DFT results

Calculations on Zr3Ni4As2Sb2 [I-42m] with HSE06 yield a theoretical bandgap energy of 0.7 eV.
With HSE06, we obtain for the (110) surface of V5W4Cr [P4/mmm] (4.3 Å film) a WF of 4.8 eV.
With r2SCAN+D3(BJ), we obtain for Zr incorporated on the Hf sublattice (site 2 of 4) in Hf<sub>4</sub>S<sub>3</sub>Se<sub>4</sub>Te [P3m1] (1 out of 12) a density of electronic states g(E) within roughly 0.4 eV on either side of the Fermi level of 0.186 states/eV per atom.
Calculations on a (11-20) slab of HgZn<sub>2</sub>Se<sub>2</sub>Te [P3m1] (film 6.3 angstroms in thickness) with MS0 (remark: doubtful: it includes the strain energy of another functional's geometry) yield an E<sub>surf</sub> of 0.3 J m-2.
Calculations on a (10-10) slab of MoNiAs [P-62m] (film 5.2 angstroms in thickness) with r2SCAN+rVV10 yield a WF of 4.3 eV.
Calculations on a (100) slab of Nb<sub>5</sub>Sn [Cmmm] (film 6.9 angstroms in thickness) with r2SCAN+SOC yield a WF of 4.6 eV.
Calculations on Ti incorporated on the vanadium sublattice (site 2 of 2) in hexagonal Laves phase ZrV<sub>2</sub> (1 out of 24) with r2SCAN+D3(BJ) yield a density of electronic states g(E) within roughly 0.4 eV on either side of the Fermi level of 1.566 states/eV per atom.
With LDA, we obtain for a neutral In vacancy (next to 4 P) in In<sub>3</sub>Ga<sub>3</sub>P<sub>4</sub>As<sub>2</sub> [Pmm2] (supercell of 24 atoms) (remark: doubtful: the moment doesn't fit the electron count, so bands are partly filled on this k-mesh) a theoretical HOMO-LUMO gap of 0.000 eV.